DFT results

## am-InGaZnO4, In atom (neighbours O at 2.08, 2.22, 2.23 and 2.36 Å; H at 1.72 Å; nearest metal Zn at 2.93 Å; 1.72 Å from the defect) at an O vacancy holding two H (charge 0; as two H on metals; the missing O was bonded to 1 In and 2 Ga; nearest metals Ga at 2.0 Å, Ga at 2.0 Å, In at 2.4 Å, Zn at 2.9 Å and Zn at 3.0 Å)
LAK on r2SCAN geometries results
remark: such values missed their lab check, which had only other elements; a learned potential made the glass
indium-115 quadrupolar coupling C_Q: -426 MHz
asymmetry η_Q of the quadrupole coupling tensor: 0.28